According to HSE12, Pb3SSe2TeZn (Amm2) (remark: doubtful: it relaxed to a cell whose proportions differ from the given one's by over 8%) has a ΔH_mix relative to Pb3ZnSTe3 (Amm2) and Pb3ZnSSe3 (Amm2) of 30.20 meV atom⁻¹.